Simulation summary

ωB97M-V//ωB97X-D3(BJ) predicts that gaseous SnCl4(thf) (name: tetrachloro(tetrahydrofuran)tin) has a chlorine 3p content of the orbital vacated by vertical electron removal of 98 % and a r_rms (ionized orbital, vertical ionization) of 1.9 Å.
ωB97M-V//ωB97X-D3(BJ) predicts that gaseous GeCl2(NHMe2) (name: dichloro(dimethylamine)germanium) has a chlorine 3p content of the orbital vacated by vertical electron removal of 38 %, a germanium 4s content of the orbital vacated by vertical electron removal of 27 %, a germanium 4p content of the orbital vacated by vertical electron removal of 24 %, a nitrogen 2p content of the orbital vacated by vertical electron removal of 6 % and a r_rms (ionized orbital, vertical ionization) of 2.0 Å.
ωB97M-V//ωB97X-D3(BJ) gives gaseous CuCl(PMe3) (name: chloro(trimethylphosphine)copper) a chlorine 3p content of the orbital vacated by vertical electron removal of 56 %, a copper 3d content of the orbital vacated by vertical electron removal of 41 % and a r_rms (ionized orbital, vertical ionization) of 1.6 Å.
ωB97M-V//ωB97X-D3(BJ) gives gaseous GaCl3(NMe3) (name: trichloro(trimethylamine)gallium) a chlorine 3p content of the orbital vacated by vertical electron removal of 99 % and a r_rms (ionized orbital, vertical ionization) of 2.4 Å.
ωB97M-V//ωB97X-D3(BJ) gives gaseous NiHCl (name: chlorohydridonickel) a chlorine 3p content of the orbital vacated by vertical electron removal of 83 %, a nickel 3d content of the orbital vacated by vertical electron removal of 16 % and a r_rms (ionized orbital, vertical ionization) of 1.4 Å.
ωB97M-V//ωB97X-D3(BJ) gives gaseous NbF2Cl3 (name: trichlorodifluoroniobium) a chlorine 3p content of the orbital vacated by vertical electron removal of 85 %, a fluorine 2p content of the orbital vacated by vertical electron removal of 12 % and a r_rms (ionized orbital, vertical ionization) of 1.5 Å.
ωB97M-V//ωB97X-D3(BJ) predicts that gaseous CuHCl (name: chlorohydridocopper) has a chlorine 3p content of the orbital vacated by vertical electron removal of 91 %, a copper 3d content of the orbital vacated by vertical electron removal of 8 % and a r_rms (ionized orbital, vertical ionization) of 1.3 Å.
ωB97M-V//ωB97X-D3(BJ) gives gaseous MoFCl5 (name: pentachlorofluoromolybdenum) a chlorine 3p content of the orbital vacated by vertical electron removal of 100 % and a r_rms (ionized orbital, vertical ionization) of 2.2 Å.
ωB97M-V//ωB97X-D3(BJ) gives gaseous NbOCl3 (name: trichlorooxoniobium) a chlorine 3p content of the orbital vacated by vertical electron removal of 69 %, an oxygen 2p content of the orbital vacated by vertical electron removal of 29 % and a r_rms (ionized orbital, vertical ionization) of 2.0 Å.
ωB97M-V//ωB97X-D3(BJ) predicts that gaseous TiCl4(OH2) (name: aquatetrachlorotitanium) has a chlorine 3p content of the orbital vacated by vertical electron removal of 99 % and a r_rms (ionized orbital, vertical ionization) of 2.1 Å.
ωB97M-V//ωB97X-D3(BJ) gives gaseous MoOCl4 (name: tetrachlorooxomolybdenum) a chlorine 3p content of the orbital vacated by vertical electron removal of 100 % and a r_rms (ionized orbital, vertical ionization) of 2.3 Å.
ωB97M-V//ωB97X-D3(BJ) gives gaseous GaCl3(AsH3) (name: (arsine)trichlorogallium) a chlorine 3p content of the orbital vacated by vertical electron removal of 59 %, an arsenic 4p content of the orbital vacated by vertical electron removal of 28 %, an arsenic 4s content of the orbital vacated by vertical electron removal of 6 %, a hydrogen 1s content of the orbital vacated by vertical electron removal of 5 % and a r_rms (ionized orbital, vertical ionization) of 2.5 Å.
ωB97M-V//ωB97X-D3(BJ) gives gaseous AsFCl2 (name: dichlorofluoroarsine) a chlorine 3p content of the orbital vacated by vertical electron removal of 55 %, an arsenic 4p content of the orbital vacated by vertical electron removal of 20 %, an arsenic 4s content of the orbital vacated by vertical electron removal of 16 %, a fluorine 2p content of the orbital vacated by vertical electron removal of 7 % and a r_rms (ionized orbital, vertical ionization) of 2.0 Å.
ωB97M-V//ωB97X-D3(BJ) gives gaseous Si2Cl6 (name: hexachlorodisilane (HCDS)) a chlorine 3p content of the orbital vacated by vertical electron removal of 68 %, a silicon 3p content of the orbital vacated by vertical electron removal of 17 %, a silicon 3s content of the orbital vacated by vertical electron removal of 8 %, a share of the vertical-ionization hole orbital not accounted for by the isolated atoms' occupied shells of 6 % and a r_rms (ionized orbital, vertical ionization) of 2.4 Å.
ωB97M-V//ωB97X-D3(BJ) predicts that gaseous SiCl3(OH) (name: trichloro(hydroxy)silane) has a chlorine 3p content of the orbital vacated by vertical electron removal of 100 % and a r_rms (ionized orbital, vertical ionization) of 2.2 Å.
ωB97M-V//ωB97X-D3(BJ) gives gaseous GeCl2(OH)2 (name: dichlorodihydroxygermane) a chlorine 3p content of the orbital vacated by vertical electron removal of 93 %, an oxygen 2p content of the orbital vacated by vertical electron removal of 7 % and a r_rms (ionized orbital, vertical ionization) of 2.1 Å.